Calculated properties

formula	symmetry	method	result
AlCa₃N₃	Cmce	HSE06	calculated least direct gap 3.37 eV; calculated band gap with spin-orbit coupling 3.31 eV
Cs3Nd2BiSe6	C2/m	r²SCAN+rVV10	nearest neighbours (Bi–Se) 2.97 Å; nearest neighbours (Nd–Se) 2.98 Å; nearest neighbours (Cs–Se) 3.58 Å